| crystal | symmetry | system | functional | remark | result |
|---|---|---|---|---|---|
| Co1 Fe3 | Cmmm, #65 | neutral Co vacancy, cell size N_atoms = 32 | DFT (PBEsol) | - | density of states within about 0.4 eV of the Fermi energy 0.791 states/eV per atom; spin polarisation in the vicinity of the Fermi level 7.26 %; net magnetic moment of the simulation cell (spin only) 69.84 Bohr magnetons; maximum local spin moment 2.642 Bohr magnetons |
| Sr3Pt7Au2 | C2/m | Ag substituting for Au, 1 in 6 | r²SCAN+SOC | - | density of states within about 0.4 eV of the Fermi energy 0.499 states/eV per atom |
| Ge3 Si2 Sn1 | P2_1, #4 | - | HSE06 hybrid DFT | - | density of states within about 0.4 eV of the Fermi energy 0.037 states/eV per atom |
| Ca2PdZn4Si3 | P-4m2 | - | EV93 | - | density of states within about 0.4 eV of the Fermi energy 0.306 states/eV per atom |
| quadruple perovskite Fe4Cu3CdO12 | - | neutral O vacancy, cell size N_atoms = 40 | r2SCAN meta-GGA | - | density of states within about 0.4 eV of the Fermi energy 0.196 states/eV per atom; spin polarisation in the vicinity of the Fermi level 6.53 %; net magnetic moment of the simulation cell (spin only) 27.99 Bohr magnetons; maximum local spin moment 3.660 Bohr magnetons |
| C5 Ta2 Ti2 W1 | R-3m, #166 | neutral Ti vacancy, cell size N_atoms = 40 | r2SCAN meta-GGA | - | density of states within about 0.4 eV of the Fermi energy 0.294 states/eV per atom |
| C5 Cr1 Mo2 N1 Nb3 | Cm, #8 | - | DFT (PBEsol) | not the ground state | density of states within about 0.4 eV of the Fermi energy 0.531 states/eV per atom; spin polarisation in the vicinity of the Fermi level -6.78 %; maximum local spin moment 0.971 Bohr magnetons |
| Hf3 Pd4 Si4 W1 | Pm, #6 | - | HSE06 hybrid DFT | - | density of states within about 0.4 eV of the Fermi energy 0.335 states/eV per atom |
| YScAsTe | Cm | - | WC | - | density of states within about 0.4 eV of the Fermi energy 0.444 states/eV per atom |
| Nb2TeSe5 | Pm | - | r²SCAN+D3(BJ) | - | density of states within about 0.4 eV of the Fermi energy 0.336 states/eV per atom |
| Pd6Cu2B | Fm-3m | - | HISS | doubtful | density of states within about 0.4 eV of the Fermi energy 0.242 states/eV per atom |
| Ga9 Sc1 Y2 | P4/mmm, #123 | - | PBEsol+SOC | - | density of states within about 0.4 eV of the Fermi energy 0.374 states/eV per atom |